{"compound": "Y2Se2S", "space_group": "P-1", "method": "PBEsol", "formation energy per atom [eV atom⁻¹]": -1.98}
{"compound": "In3BP4", "space_group": "P-4m2", "method": "PET-OMAD-S (machine-learned potential)", "average volume per atom [Å³/atom]": 21.3}
{"compound": "SnHfO3", "space_group": "R3m", "method": "BLYP", "average volume per atom [Å³/atom]": 15.2}
{"compound": "Li3TaO4", "space_group": "I-42m", "system": "on the lattice of Li3VO4", "method": "GAM", "lowest optical phonon frequency at Γ (imaginary shown as negative) [cm^-1]": 252.4, "mean clamped-ion dielectric constant": 3.035, "n_avg (long-wavelength limit, mean over directions)": 1.742, "Δn (n_e − n_o)": -0.011}